We ran HSE06 hybrid DFT on SrCeO2Br (Cmc21) and found that its calculated band gap is 2.03 eV.
When Li2NiP4O12 (Cc) is calculated with r²SCAN+U, the mean Bader charge (Li) is 0.92 e, the mean Bader charge (Ni) is 1.45 e, the mean Bader charge (P) is 3.88 e and the mean Bader charge (O) is -1.57 e.
We ran r2SCAN meta-GGA on SrPt2Ga2 (I4/mmm) and found that its absorption of a small sphere in water (400 to 700 nm) is 28 μm²/μm³ and its absorption of a small sphere in water (700 to 1350 nm) is 5.5 μm²/μm³.
We ran r2SCAN meta-GGA on ErGa (Cmcm) (remark: 4f levels left out) and found that its calculated band gap is 0.00 eV.